DFT results

LDA gives TaNb3Co4 (space group I4mm) a theoretical Eg of 0.00 eV.

PBEsol gives Nb₃Tl (space group No. 223) a theoretical Eg of 0.00 eV. Experimentally, it has a band gap of 0 eV (A15, a metal, no gap).

r2SCAN predicts that Ca₄CdPb₂ (space group No. 166) has a theoretical Eg of 0.00 eV.

HSE06 predicts that Rb4CuAgP2 (space group C2/m) (1 + 1 superlattice) has a theoretical Eg of 1.85 eV.

r2SCAN gives AgRhCo (space group No. 25) a theoretical Eg of 0.00 eV.

SOGGA11 predicts that NiPdB (space group No. 125) (2/2 superlattice) has a theoretical Eg of 0.00 eV.

r²SCAN+rVV10 predicts that TaWRu₄In₂ (space group No. 166) (1/1 superlattice) has a theoretical Eg of 0.00 eV.

HSE06 gives Pd₂Pt₂CoNi (space group No. 11) (2/2 superlattice) a theoretical Eg of 0.00 eV.